Computed values

Q: What does DFT (r2SCAN) give for Hf3Co2Cu2Sb4 in Cmm2?
A: The total magnetic moment per atom is 0.00 μB per atom.

Q: What does DFT (r2SCAN) give for O<sub>7</sub>Sm<sub>3</sub>V in No. 12 (remark: 4f moments left out)?
A: The total magnetic moment per atom is 0.00 μB per atom.

Task: estimate the DFT (r2SCAN) result for ordered Ba<sub>0.5</sub>Ca<sub>0.5</sub>Ga<sub>2</sub> in No. 191.
Answer: total magnetic moment per atom 0.00 μB per atom

Q: What does r2SCANh give for barium cuprate (BaCuO<sub>2</sub>) in No. 63?
A: The total magnetic moment per atom is 0.00 μB per atom.

Task: estimate the r2SCAN+rVV10 result for Ba2CdAsP in Cmc21.
Answer: total magnetic moment per atom 0.00 μB per atom

Q: What does DFT (r2SCAN) give for HfMg<sub>4</sub>O<sub>12</sub>W<sub>2</sub> in No. 148?
A: The total magnetic moment per atom is 0.00 μB per atom.

Q: What does r2SCANh give for La<sub>4</sub>O<sub>7</sub>Si<sub>2</sub>Te<sub>3</sub> in No. 141?
A: The total magnetic moment per atom is 0.00 μB per atom.

Q: What does r2SCAN+rVV10 give for CdInPS in No. 160?
A: The total magnetic moment per atom is 0.00 μB per atom.

Task: estimate the r2SCAN+rVV10 result for CaCu<sub>2</sub>GeSnTe<sub>4</sub> in No. 1.
Answer: total magnetic moment per atom 0.00 μB per atom

Task: estimate the vdW-DF3-opt2 result for Ba3Al2C3 in P-62m.
Answer: total magnetic moment per atom 0.00 μB per atom

Task: estimate the DFT (r2SCAN) result for CSSc<sub>2</sub> in No. 194.
Answer: total magnetic moment per atom 0.00 μB per atom

Q: What does r2SCANh give for chalcopyrite BeP<sub>2</sub>Si?
A: The total magnetic moment per atom is 0.00 μB per atom.

Task: estimate the DFT (r2SCAN) result for HfN<sub>3</sub>ScZr in No. 156.
Answer: total magnetic moment per atom 0.00 μB per atom

Task: estimate the r2SCAN+rVV10 result for CdGeRu<sub>4</sub>Ta<sub>2</sub> in No. 141.
Answer: total magnetic moment per atom 0.00 μB per atom

Task: estimate the r2SCAN+rVV10 result for MgS<sub>4</sub>V<sub>2</sub> in No. 58.
Answer: total magnetic moment per atom 0.00 μB per atom

Task: estimate the DFT (r2SCAN) result for Sn2OIF in Ccc2.
Answer: total magnetic moment per atom 0.00 μB per atom

Task: estimate the hybrid DFT (HSE06) result for bismuth tantalate (BiTaO<sub>4</sub>) in No. 52.
Answer: total magnetic moment per atom 0.00 μB per atom

Task: estimate the DFT (r2SCAN) result for alumina (Al<sub>2</sub>O<sub>3</sub>) in No. 164.
Answer: total magnetic moment per atom 0.00 μB per atom

Task: estimate the r2SCAN+U result for FeO<sub>16</sub>TaTi<sub>6</sub> in No. 12.
Answer: total magnetic moment per atom 0.00 μB per atom

Task: estimate the r2SCAN+rVV10 result for Ba<sub>2</sub>IP in No. 166.
Answer: total magnetic moment per atom 0.00 μB per atom

Task: estimate the DFT (r2SCAN) result for LiSi2As3 in Cmc21.
Answer: total magnetic moment per atom 0.00 μB per atom

Q: What does DFT (r2SCAN) give for Ir<sub>3</sub>MgRu<sub>2</sub> in No. 187?
A: The total magnetic moment per atom is 0.00 μB per atom.

Task: estimate the DFT-PBEsol result for Nd3Sc2Ge3 in P63/mcm (remark: 4f moments left out).
Answer: total magnetic moment per atom 0.00 μB per atom

Q: What does vdW-DF3-opt2 give for GeO<sub>8</sub>Te<sub>2</sub> in No. 12?
A: The total magnetic moment per atom is 0.00 μB per atom.